First-principles data

rev-vdW-DF2//r2SCAN+rVV10 gives the reaction 1/2 H2(g) → H(surface) on initially bare 4H-SiC(11-20), after adsorbing 22.4 H per nm² (1.07 nm² cell) (remark: r2SCAN+rVV10 missed its lab check on metals; a rebuilt layer, which a real surface needn't reach) a mean reaction energy (from zero up to this coverage) of -0.76 eV and a mean reaction energy (from 18.7 per nm² up to this coverage) of 0.11 eV.